When NbVAl6 (#123) is calculated with PBEsol, the stiffness matrix element C33 is 278.3 GPa, the stiffness matrix element C44 is 107.6 GPa, the isotropic Poisson ratio (VRH) is 0.177, the polycrystalline longitudinal sound velocity is 8.051 km s⁻¹, the speed of sound (shear waves, polycrystal) is 5.044 km s⁻¹ and the θD from elastic constants is 669.9 K.

When SrPt2Zn3 (#191) (+3.38% shear strain between [11-20] and [1-100]) is calculated with TM, the mean density of states in a window of roughly ±0.2 eV centred on EF is 0.354 states/eV per atom, the E_strained − E_unstrained is 3.049 meV atom⁻¹ and the tangential stress is 1.618 GPa.

When β-Sn (I41/amd) (+1.6% biaxial strain in the (100) plane, other dimensions held) is calculated with MACE-MPA-0 (machine-learned potential), the frequency of the lowest Γ-point optical mode (negative values denote imaginary frequencies) is 46.19 cm-1.

As measured, Y2O3 (Ia-3) has a static permittivity of 15 (gate dielectric). We ran r2SCAN+D3(BJ) on A-type yttrium(III) oxide (#164) (+3.6% shear strain between [0001] and [11-20]) and found that its ε(0) is 18.

When VTaNb (I4mm) is calculated with PBEsol, the volumetric mass density is 11.19 g cm⁻³, the mean nearest-neighbour distance is 2.712 Å, the a is 3.166 Å, the unit-cell parameter c is 9.618 Å and the average V-site bond length (14 nearest neighbors) is 2.923 Å.

We ran RPA@r2SCAN on GaB2N2P (#119) and found that its formation energy per atom is -0.4 eV/atom.

When CsCdCuSe2 (#67) (on the lattice of CsMgCuSe2) is calculated with HSE06, the theoretical direct gap Eg,dir is 3.066 eV.

When ScAgSe2 (#12) is calculated with r2SCANh, the theoretical direct gap Eg,dir is 2.131 eV.